Calculations on cadmium(II) selenide (CdSe) [I-43m] (on the lattice of HgSe) with evGW0@r²SCAN yield a strong-absorption onset (α = 10 μm⁻¹) of 2.977 eV, a power reflection coefficient at 589 nm of 18.84 %, an index of refraction n for 589 nm light of 2.533, an extinction coefficient at 589 nm of 0.059, an index of refraction n for 193 nm light of 1.808 and an extinction coefficient at 193 nm of 1.739. When unstrained CdSe (wurtzite, P63mc) is measured, the refractive index is 2.57 (single crystal).
With CAM-B3LYP, we obtain for carbon bisulfide (CS2) [Cmce] (-2.4% biaxial strain in the (001) plane, other dimensions held) a strong-absorption onset (α = 10 μm⁻¹) of 7.075 eV, a power reflection coefficient at 589 nm of 9.268 %, an index of refraction n for 589 nm light of 1.875, an extinction coefficient at 589 nm of 0.000, an index of refraction n for 193 nm light of 2.552 and an extinction coefficient at 193 nm of 0.000.
Calculations on Ag2CdSnTe4 [I-42m] (-1% uniaxial strain along [001]) with HSE yield a strong-absorption onset (α = 10 μm⁻¹) of 1.473 eV, a power reflection coefficient at 589 nm of 27.60 %, an index of refraction n for 589 nm light of 2.835, an extinction coefficient at 589 nm of 0.979, an index of refraction n for 193 nm light of 1.645 and an extinction coefficient at 193 nm of 2.030.
Calculations on xenon (Xe) [Im-3m] (at 0.5 GPa) with GW (G0W0 from HSE06) yield a strong-absorption onset (α = 10 μm⁻¹) of 10.08 eV, a power reflection coefficient at 589 nm of 3.983 %, an index of refraction n for 589 nm light of 1.499, an extinction coefficient at 589 nm of 0.000, an index of refraction n for 193 nm light of 1.607 and an extinction coefficient at 193 nm of 0.000. As measured, Xe (solid, Fm-3m) at ambient pressure has a refractive index of 1.443 (at 546.1 nm, solid at the triple point).